First-principles data

We ran rev-vdW-DF2 on the reaction Hf(N(CH3)2)3Cp(NH)* → Hf(HN(CH3)2)(N(CH3)2)2CpN* on Hf/N-terminated HfN(100) (remark: this method puts whole depositions too far uphill) and found that its ΔE_rxn (species adsorbed separately) is 0.89 eV. When the dissociation of Si2H6* into SiH3SiH2* and H* on the Si-terminated C54 TiSi2(111) surface precovered with 5.9 I atoms/nm² (A = 1.36 nm²) is calculated with r2SCAN+rVV10//rev-vdW-DF2 (remark: not checked against measurements; the surface itself rearranges; the layer rearranges into a higher form than its reference, and a lower one may exist; the layer has a lower arrangement that the search missed), the ΔE_rxn (species adsorbed separately) is -0.18 eV. We ran ωB97M-V//r2SCAN+rVV10 on the reaction Ti(Me2amd)* + H(Me2amd)(g) → Ti(Me2amd)2* + H* (on O) (Me2amd = N,N'-dimethylacetamidinate) at a top Ti atom (originally bonded to 5 O) on pristine rutile TiO2(110) (cell area 1.15 nm²) (remark: not checked against measurements; a state may be metastable; crowded by its periodic images; sensitive to the slab's thickness) and found that its ligand uptake energy (negative = exothermic) is -0.40 eV. We ran ωB97M-V/SMD//B3LYP-D4 on Si-O bond breaking by HF2⁻(aq) in SiO2 modeled as a Si(OSiH3)(OH)2-OSiH3 cluster (no extra explicit H2O, [etchant] = 1 M, associative mechanism) (remark: this method missed its lab check; with so few waters the separated reactants lie too high, so the etchant seems too reactive) and found that its reactant complex (RC) electronic energy relative to infinitely separated reactants is -49.1 kJ mol⁻¹, its electronic energy of the Si–F bond-forming first transition state with respect to the separated reactants is -27.0 kJ mol⁻¹, its electronic energy of the adduct intermediate relative to the separated reactants is -44.0 kJ mol⁻¹, its electronic energy of TS2 (Si-O bond cleavage and H transfer) relative to the separated reactants is -25.6 kJ mol⁻¹ and its ΔEel(separated reactants → product complex) is -45.7 kJ mol⁻¹. When one extra Cl atom in PdSi (Pnma) (having replaced one Si by kick-out, that Si pushed off its site) is calculated with r²SCAN, the Cl offset from the closest perfect-lattice Si site is 0.35 Å. We ran G0W0@ωB97X-D3(BJ)//ωB97X-D3(BJ) on gaseous Mn(OH)(acac) (name: (acetylacetonato)(hydroxo)manganese) (remark: not checked against measurements) and found that its electron binding energy of occupied level 37, numbered downward from the highest with degenerate levels taken together is 28.9 eV and its electron binding energy of occupied level 38, numbered downward from the highest with degenerate levels taken together is 31.7 eV. When the gas-phase protolysis Ta(CH3O)4(NH2) + NH3 → Ta(CH3O)3(NH2)2 + CH3OH is calculated with ωB97X-D3(BJ), the r(Ta–O) of the reacting bond in the first reactant is 1.92 Å, the Mayer bond index for the Ta-O bond that reacts in the first reactant is 1.04, the Ta Hirshfeld charge (first reactant) is 0.83 e, the bond distance d(H–N) (reactant 2, reacting bond) is 1.01 Å and the Mayer bond order of the reacting H-N bond in the second reactant is 1.00. We ran PBE0-D3(BJ)//ωB97X-D3(BJ) on the gas-phase oxidative addition RuCl2(CO)2 + H2O → RuH(OH)Cl2(CO)2 (remark: the same calculation in ωB97M-V missed its lab check on transition metals' reaction enthalpies) and found that its 298 K reaction enthalpy is 103.1 kJ mol⁻¹. We ran PBEsol on r2SCAN geometries on Nb in solid solution in IrSi (Pnma) (chemical potentials bounded by the elemental phases or spontaneous vacancy formation, competing compounds not considered) (remark: the same calculation in r2SCAN missed its lab check; this route is in doubt) and found that its equilibrium activation energy Q for diffusion via Ir vacancies in the Ir-rich limit, measured from its lowest-energy site is 5.18 eV and its equilibrium activation energy Q for diffusion via Ir vacancies in the Si-rich limit, measured from its lowest-energy site is 3.15 eV. We ran HSE06 on r2SCAN+rVV10 geometries on wurtzite Al0.75Sc0.25N with As on 4.17% of the anion sites (stress-free, one quasi-random Al36Sc12N46As2 cell, uniform polarization reversal through the layered hexagonal structure) and found that its computed band gap (at the transition state) is 2.46 eV. We ran optB88-vdW//rev-vdW-DF2 on HCOOH* dissociation to HCOO* + H* on CH2CHCH2/Mo(321) with 2.7 CH2CHCH2 species/nm² (A = 1.11 nm²) (remark: the same calculation in rev-vdW-DF2 missed its lab check on clean surfaces' barriers) and found that its intrinsic activation energy of the surface step, from the adsorbed reactant is 0.29 eV, its reverse barrier height, Eb,rev, from products at infinite separation on the surface is 1.58 eV and its ETS(covered) − ETS(clean), both relative to the gas phase is -0.30 eV. When a Mg–Si defect pair (Mg_Al–Si_Al) in rhombohedral perovskite LaAlO3 (lowest-energy configuration for each charge state) is calculated with HSE06 (remark: rough, as the host's stress is far from linear; the supercell may bias an open shell's anisotropy; not checked against measurements), the ΔEf (q = +1, EF = E_VBM) at a hydrostatic volume change ΔV/V0 = -1.5% is 56 meV, the ΔEf (q = +1, EF = E_VBM) at a hydrostatic volume change ΔV/V0 = +1.5% is -61 meV, the strain-induced shift in formation energy under +2% in-plane biaxial strain on (001), q = +1, EF = E_VBM is -149 meV, the ΔE_form (-1% strain, uniaxial stress ∥ [100], q = +1, EF at VBM, most stable orientation) is 104 meV and the ΔE_form (+1% strain, uniaxial stress ∥ [100], q = +1, EF at VBM, most stable orientation) is 15 meV. When gaseous FeCpH(CO)2 (name: dicarbonyl(cyclopentadienyl)hydridoiron) is calculated with G0W0@ωB97X-D3(BJ)//ωB97X-D3(BJ) (remark: not checked against measurements), the electron binding energy of occupied level 1, numbered downward from the highest with degenerate levels taken together is 8.1 eV, the electron binding energy of occupied level 2, numbered downward from the highest with degenerate levels taken together is 8.2 eV, the electron binding energy of occupied level 3, numbered downward from the highest with degenerate levels taken together is 8.9 eV, the electron binding energy of occupied level 4, numbered downward from the highest with degenerate levels taken together is 9.8 eV, the electron binding energy of occupied level 5, numbered downward from the highest with degenerate levels taken together is 10.4 eV and the electron binding energy of occupied level 6, numbered downward from the highest with degenerate levels taken together is 13.5 eV. We ran harmonic transition-state theory on optB88-vdW//rev-vdW-DF2 on the reaction HCHO* → HCO* + H* on Rh(111) precovered with 1.9 acac per nm² (1.57 nm² cell, acac: acetylacetonate) (remark: the same calculation in rev-vdW-DF2 missed its lab check on clean surfaces' barriers; any barrier to entering the layer is left out) and found that its log₁₀ of the reaction probability per gas-surface collision at 300 °C, without blocking by the layer is 0.0. When a Ga dangling-bond site backed by three N and substituted with Ge, near the interface of Si3N4 on the polar orientations of Al0.25Ga0.75N (in Al0.25Ga0.75N, 0.6 Å from the metal-polar Al0.25Ga0.75N(0001)/Si3N4 interface (no. 1)) is calculated with r²SCAN (remark: one site in one model; the same calculation in HSE06 missed its lab check), the ε(+2/+1) − E_VBM, Al0.25Ga0.75N is 0.71 eV and the ε(+1/0) − E_VBM, Al0.25Ga0.75N is 1.11 eV. When Zr at the Si site near the interface of orthorhombic Hf0.5Zr0.5O2(100) on a-SiO2 (layer: amorphous SiO2, distance from interface 1: 1.1 Å, bonded atoms: 4 O) is calculated with HSE06 (remark: one site in one model; a metastable level; involves a charge at which the stack's own anions bond to each other; this method missed its lab check), the (+2/+1) charge transition level above the VBM of orthorhombic Hf0.5Zr0.5O2 is 1.88 eV, the (+2/+1) thermodynamic charge transition level referenced to the conduction-band minimum of orthorhombic Hf0.5Zr0.5O2, positive downward is 3.69 eV, the (+2/+1) charge transition level above the a-SiO2 VBM is 2.42 eV and the (+2/+1) charge transition level below the CBM of amorphous SiO2 is 5.06 eV. When one impact of a neutral 25 eV He atom on fluorinated monoclinic HfO2(-111) at a coverage of 18.3 F nm⁻² (θi = 0°, b = 1.14 Å from F at +1.0 Å and 1.30 Å from Hf at −0.5 Å relative to the top, T_slab = 0 K) is calculated with r2SCAN molecular dynamics (remark: one trajectory, not a mean), the r_min(projectile–F) over the trajectory is 1.27 Å, the r_min(projectile–Hf) over the trajectory is 1.28 Å and the r_min(projectile–O) over the trajectory is 1.08 Å. We ran r2SCAN on HSE06 geometries on a C–Ge defect pair (C_O–Ge_Zr) in monoclinic ZrO2 (P2_1/c) (charge +1, spin 1/2, on the O site with 4 Zr at a mean 2.21 Å, about C1 symmetry, nucleus: Zr with 7 O at 2.02 to 2.33 Å, 3.24 Å from the atom with the most spin) (remark: this charge is never the stable one; the isotropic part is numerically unsure by about 3 MHz; the isotropic part lacks core polarization; in a test radical the isotropic part was over 25% off the all-electron value) and found that its isotropic ⁹¹Zr HFCC is -7.87 MHz. We ran r²SCAN on interstitially incorporated Y in amorphous AlN (q = +3, ensemble mean over amorphous models, lowest-energy site in each) (remark: a learned potential made the glass) and found that its QTAIM charge of Y is 2.06 e and its total spin magnetic moment is 0.0 Bohr magnetons. We ran r2SCAN on HSE06 geometries on a C–Hf defect pair (C_N–Hf_Al) in wurtzite AlN (P6_3mc) (charge +1, spin 1/2, about C3v symmetry, nucleus: Al with 3 N at 1.87 to 1.89 Å and 1 C at 1.97 Å, 1.97 Å from the atom with the most spin, mean of 3 alike) and found that its aluminum-27 nuclear quadrupole coupling eQV_zz/h is 2.71 MHz and its spin density integrated over the atom's Voronoi cell is 0.003 electrons. When polar orthorhombic (Pca21) Hf0.5Zr0.5O2 with La on 12.5% of the cation sites, Ti on 6.25% of the cation sites and compensating vacancies on 3.12% of the O sites (stress-free, one quasi-random Hf13Zr13La4Ti2O62 cell, single domain, axis 1 the long one and 3 along the polarization as counted from fluorite) is calculated with r²SCAN (remark: not checked against measurements), the elastic constant C11 is 282 GPa, the elastic constant C22 is 342 GPa, the elastic constant C33 is 339 GPa, the elastic constant C23 is 122 GPa, the elastic constant C13 is 89 GPa and the elastic constant C12 is 122 GPa. We ran r²SCAN on a Ga atom (bonded to 4 O; to 5 O without the defect; 2.68 Å from the defect) at an O vacancy holding one H (charge -1; as H on metal; the missing O was bonded to 2 In and 1 Ga; nearest metals In at 1.9 Å, In at 1.9 Å, Ga at 1.9 Å, In at 3.3 Å and Ga at 3.5 Å) in amorphous In-Ga mixed oxide with a molar In-to-Ga ratio of 1:2 (remark: such values missed their lab check; a learned potential made the glass; metals trap two of the electrons, and in HSE06 such forms are almost never as stable as charge +1) and found that its ⁷¹Ga quadrupolar coupling constant C_Q is 29.4 MHz and its EFG asymmetry parameter η is 0.73. We ran r2SCAN+rVV10 on wurtzite Zn0.67Mg0.33O with Sc on 4.17% of the cation sites and compensating vacancies on 2.08% of the cation sites (stress-free, one quasi-random Zn29Mg16Sc2O48 cell, uniform polarization reversal through the layered hexagonal structure) and found that its half the switched polarization along c is 74.5 μC cm⁻², its mean anion displacement between the two polarization states, relative to the cations is 1.082 Å and its average effective charge carried by an anion during switching is -2.02 e. When a surface In atom (bonded to 4 O, and to Cl of the adsorbate; 0.9 Å below the adsorbate-free surface's top heavy atom) beside reacted TaCl5 (split into Cl4Ta (on In and O) and Cl (on In)) on bare bixbyite In2O3(111) (coverage 0.56 per nm²) is calculated with HSE06 ΔSCF on r2SCAN+rVV10 geometries (remark: its lab check passed, but had no case like this; its calibration, in a metal, may not carry over; other products may be lower), the In 3d5/2 BE (vs. E_vac of the adsorbate-free surface, one-point calibration to experiment) is 449.86 eV.